First-principles data

We ran PBEsol on Ba$_{2}$SrRe$_{2}$O$_{8}$ in R$\bar{3}$m, no. 166 (remark: not the ground state; doubtful: the gap is so narrow that the bands may be inverted) and found that its electron effective mass is 1.30 mₑ. When CsOsF$_{6}$ in R$\bar{3}$m, no. 166 is calculated with r²SCAN (remark: doubtful), the electron effective mass is 5.71 mₑ.